DFT results

Compound	Space group	System	Theory	Remark	Result
W4S5Se3	Pm	+0.5% biaxial strain in the (001) plane	PBE+D3(BJ)	-	maximum first-shell Se–neighbour separation r_max 2.533 angstrom; out-of-plane strain normal to (001) -0.173 %
HfTaAlC	P-3m1	-	PET-OMat-S (machine-learned potential)	-	V/N 15.6 Å³/atom
GaCr2AuO4	C2/m	-	PBE	not the ground state	net spin moment 0.72 Bohr magnetons per atom
PbGeAs2	R3m	-	PET-OMat-S (machine-learned potential)	doubtful: it includes the strain energy of another functional's geometry	formation energy from the elements 0.08 eV/atom
perovskite cadmium metastannate	-	-	MACE-MPA-0+D3(BJ) (machine-learned potential)	-	V/N 12.3 Å³/atom
Al3CoPtIr	P4mm	-1.6% uniaxial strain parallel to [100]	PBEsol	-	cell parameter along the c axis 9.634 angstrom; density 11.25 g/cm³; mean nearest-neighbor separation 2.536 angstrom; minimum first-shell distance around Ir 2.579 angstrom; maximum first-shell Ir–neighbour separation r_max 3.061 angstrom; mean ε_trans 0.558 %
vanadium(IV) sulfide (VS2)	Pa-3	-	PBEsol	-	maximum local spin moment 1.413 μB
Mo3WN4	P-6m2	-	PET-MAD-S 1.6 (machine-learned potential)	-	V/N 10.1 Å³/atom
GaInPAs	P3m1	(0001) biaxial strain, ε = -2.4%	MACE-MPA-0 (machine-learned potential)	without LO-TO splitting	top zone-centre optical mode 305 cm^-1
L12 Pt3Ga	Pm-3m	on the lattice of Pt3Al	PET-MAD-S 1.6 (machine-learned potential)	-	polycrystalline longitudinal sound velocity 4.171 km s⁻¹; polycrystalline shear wave velocity 1.964 km s⁻¹; Debye temperature from elastic constants 268.1 K
SnGe3	P3m1	-0.5% uniaxial strain parallel to [0001]	MACE-MPA-0 (machine-learned potential)	-	E_strained − E_unstrained 0.209 meV/atom; applied uniaxial stress (σ > 0 for tension) -0.514 GPa
Pb4CGe3	Amm2	-	LDA	-	bulk modulus B 54 GPa